Calculated properties

| formula | system | functional | remark | result |
|---|---|---|---|---|
| NO adsorbed on Mo(110) precovered with 2.3 (Cp) per nm² | 1.75 nm² cell | rev-vdW-DF2 | this method missed its lab check on clean surfaces | adsorption energy, with more negative values meaning stronger binding -3.96 eV |
| C2H2 adsorbed on Co/Si-terminated CoSi2(110) | - | RPBE//rev-vdW-DF2 | the same calculation in rev-vdW-DF2 missed its lab check | adsorption energy, with more negative values meaning stronger binding -2.01 eV; formation energy (reference species: CH4(g), H2(g)) 2.53 eV |
| CH3CH2I adsorbed on Ru(0001) precovered with 2.9 CH2CHCH2 per nm² | 1.02 nm² cell | rev-vdW-DF2 | this method missed its lab check on clean surfaces | adsorption energy, with more negative values meaning stronger binding -1.15 eV; ΔE_ads relative to the clean surface (positive = weaker adsorption) 0.28 eV |
| pyridine adsorbed on β-Si3N4(0001) with 6.0 Si-H and 6.0 NH per nm² | coverage 0.67 per nm², intact | r²SCAN+rVV10 | not checked against measurements | E_ad (negative values indicate attraction to the surface) -0.49 eV |
| CH3 on Al3Ta(110) with Al termination and an C precoverage of 9.3 per nm² | periodic surface cell of 1.4 square nanometres | RPBE//rev-vdW-DF2 | the same calculation in rev-vdW-DF2 missed its lab check on clean surfaces; the surface itself rearranges; the layer rearranges into a lower form than its reference; the layer has a lower arrangement that the search missed; the search may have missed a lower arrangement of the layer; may include a further rebuilding of the surface | adsorption energy, with more negative values meaning stronger binding -2.18 eV |
| HCl adsorbed on Si-terminated NiSi2(111) precovered with 9.5 Cl per nm² | 1.15 nm² cell | RPBE//rev-vdW-DF2 | the same calculation in rev-vdW-DF2 missed its lab check on clean surfaces; the surface itself rearranges | adsorption energy, with more negative values meaning stronger binding 0.03 eV; ΔE_ads relative to the clean surface (positive = weaker adsorption) 0.02 eV |
| EtSH adsorbed on bare rutile GeO2(110) | adsorbed without dissociation, 0.93/nm² | RPBE-D3//r²SCAN+rVV10 | not checked against measurements; depends on the slab's thickness | E_ad (negative values indicate attraction to the surface) -1.28 eV |
| Zn-precovered Rh(111) (15.9 Zn per nm²) with adsorbed RhCl(CO)2 | periodic surface cell of 1.01 square nanometres | r²SCAN+rVV10//rev-vdW-DF2 | the same calculation in rev-vdW-DF2 missed its lab check on clean surfaces; it may split as it lands; the slab's lower magnetic state isn't used | adsorption energy, with more negative values meaning stronger binding -2.55 eV; ΔE_ads relative to the clean surface (positive = weaker adsorption) 1.59 eV |